Computed values

Ca$_{2}$FeIr$_{4}$Ge$_{3}$ [P$\bar{4}$m2] was studied in LAK, where its calculated bandgap energy equals 0.00 eV.
Within DFT-HSE06, Ge$_{4}$Se$_{3}$Te [Pm] (-1.6% axial strain in the [010] direction) is found to have a calculated bandgap energy of 1.01 eV.
Within HSE12s, Ti$_{4}$C$_{3}$O [Cmmm] is found to have a calculated bandgap energy of 0.00 eV.
Experiment gives NaBi (L1_0, P4/mmm) a band gap of 0 eV (a metal, no gap). NaBi [P63/mmc] was studied in DFT-r2SCAN, where its calculated bandgap energy equals 0.00 eV.